Computed values

According to DFT (r2SCAN), a (010)-oriented surface of lead(II) oxide (PbO) (P212121) (8.2 Å thick film) (remark: doubtful: a label or description may not fit the structure that was computed) has a surface energy of 0.3 J/m2.

At the HSE12s level, the (11-20) surface of KCdBiCl6 (P312) (3.5 Å film) (remark: doubtful: it includes the strain energy of another functional's geometry) shows a surface energy of 0.2 J/m2.

According to r2SCAN+SOC, Sr2Ca2Mg(110) (I4/mmm) (14.7 Å thick film) has a surface energy of 0.5 J/m2.

According to DFT-PBEsol, Ta3Nb4Rh(110) (P4/mmm) (11.5 Å thick film) has a surface energy of 2.5 J/m2.

At the PET-OMat-S (machine-learned potential) level, Ti3Nb2Al2(0001) (R-3m) (13.3 Å thick film) shows a surface energy of 2.2 J/m2.

At the DFT-PBEsol level, ScPdIn2(001) (Cmcm) (14.5 Å thick film) shows a surface energy of 1.4 J/m2.

At the r2SCAN+D3(BJ) level, Nb4SbSe8(001) (F-43m) (15.8 Å thick film) shows a surface energy of 0.4 J/m2.

At the hybrid DFT (HSE06) level, the (001) surface of θ-CuGa2 (P4/mmm) (5.8 Å film) (remark: doubtful: it includes the strain energy of another functional's geometry) shows a surface energy of 1.0 J/m2.

At the rev-vdW-DF2 level, GaAl2N3(010) (Cc) (14.1 Å thick film) (remark: doubtful: it includes the strain energy of another functional's geometry) shows a surface energy of 2.3 J/m2.

According to DFT (r2SCAN), TiCoSi(010) (P21/m) (3.6 Å thick film) (remark: doubtful: it includes the strain energy of another functional's geometry) has a surface energy of 2.5 J/m2.

According to DFT (LDA), CuGaOS(001) (P21/c) (8.8 Å thick film) (remark: doubtful: it includes the strain energy of another functional's geometry) has a surface energy of 0.8 J/m2.

According to rev-vdW-DF2, Pd2Au5Ag2(100) (C2/m) (8.5 Å thick film) (remark: doubtful: it includes the strain energy of another functional's geometry) has a surface energy of 1.5 J/m2.

At the AM05 level, Sc3RuPd2(101) (P4/mmm) (9.2 Å thick film) (remark: doubtful: it includes the strain energy of another functional's geometry) shows a surface energy of 2.1 J/m2.

According to MS-PBEl, the (001) surface of PtBiSe (P213) (9.7 Å film) (remark: doubtful: it includes the strain energy of another functional's geometry) has a surface energy of 0.4 J/m2.

According to MACE-MPA-0 (machine-learned potential), the (100) surface of La3IrPt (C2/m) (14.2 Å film) has a surface energy of 0.6 J/m2.

According to PBEsol+D3(BJ), CdGePAs(010) (Cc) (4.1 Å thick film) (remark: doubtful: it includes the strain energy of another functional's geometry) has a surface energy of 0.8 J/m2.

At the PET-OMat-S (machine-learned potential) level, Fe5Co6Si(001) (Immm) (11.8 Å thick film) shows a surface energy of 2.4 J/m2.

According to DFT-PBEsol, IrCuAl2(110) (Cmme) (4.3 Å thick film) has a surface energy of 1.8 J/m2.

At the HISS level, Fe3Al4(100) (I4/mmm) (4.5 Å thick film) (remark: doubtful: it includes the strain energy of another functional's geometry) shows a surface energy of 1.6 J/m2.

At the rMS-RPBEl level, WPd2(100) (Immm) (4.1 Å thick film) (remark: doubtful: it includes the strain energy of another functional's geometry) shows a surface energy of 2.4 J/m2.

At the hybrid DFT (HSE06) level, the (100) surface of Nb4Pt (Fmmm) (6.9 Å film) (remark: doubtful: it includes the strain energy of another functional's geometry) shows a surface energy of 2.7 J/m2.

According to rev-vdW-DF2, LaIrRhAs2(100) (P4/nmm) (4.3 Å thick film) (remark: doubtful: it includes the strain energy of another functional's geometry) has a surface energy of 1.1 J/m2.

At the hybrid DFT (HSE06) level, Nb3SiN(110) (Cmcm) (6.3 Å thick film) (remark: doubtful: it includes the strain energy of another functional's geometry) shows a surface energy of 2.5 J/m2.

At the hybrid DFT (HSE06) level, the (10-11) surface of CuAl4 (R-3m) (7.3 Å film) (remark: doubtful: it includes the strain energy of another functional's geometry) shows a surface energy of 1.0 J/m2.